{"formula": "amorphous InGaZnO₄", "case": "O atom (neighbours Ga at 1.80 Å (which has 4 O), Zn at 1.92 Å (4 O), Zn at 1.98 Å (5 O)), quenched sample no. 8, free of defects, convolved with a 1 eV broadening function, energies calibrated on the observed peak of ZnO", "xc": "r2SCAN with a full core hole", "remark": "such values missed their lab check; a learned potential made the glass", "O K-edge absorption onset at a cross section of 0.25 Mb [eV]": 532.00, "spectral centroid E_c of the oxygen K-edge absorption in the range 528 to 548 eV [eV]": 538.90, "1st peak energy in O K-XANES (of 2 peaks) [eV]": 534.3, "photon energy of O K-edge absorption peak 2 of 2 [eV]": 542.0}